First-principles data

r2SCAN+rVV10 run on Si(001)-(2×1):H surface, apart from the reacting sites, reaction GeH4(g) → GeH3* + H* (dissociative adsorption) at the two atoms of one dimer (bare Si and bare Si), periodic surface cell, 2.36 nm² (remark: not checked against measurements) finished: adsorption energy before reaction (negative if bound) = -0.33 eV, reaction energy (from the separated reactants to the product) = -2.51 eV
RPBE//r2SCAN+rVV10 run on amorphous SiO2 with an areal OH density of 4.1 groups/nm², reaction O-H* + SiMe2(NMe2)2 → O-SiMe2(NMe2)* + HNMe2 (first ligand exchange), periodic surface cell, 1.45 nm² (remark: not checked against measurements; one patch of a glass that a learned potential made) finished: adsorption energy before reaction (negative if bound) = -0.18 eV, reaction energy (from the separated reactants to the separated products, at the best site found) = -0.87 eV